ωB97X-D3(BJ) run on vapor-phase conversion of IrH(PF3)3 into IrH2(CH3)(PF3)3 via CH4 oxidative addition finished: charge on the iridium centre in the product by Hirshfeld partitioning = -0.12 e
ωB97X-D3(BJ) run on vapor-phase conversion of IrH(CO)3 into IrH(SiH2Cl)Cl(CO)3 via SiH2Cl2 oxidative addition finished: charge on the iridium centre in the product by Hirshfeld partitioning = 0.04 e
ωB97X-D3(BJ) run on gas-phase GeH4 activation by Ir(acac)(CO) via oxidative addition to form IrH(GeH3)(acac)(CO), acac: acetylacetonate finished: charge on the iridium centre in the product by Hirshfeld partitioning = 0.12 e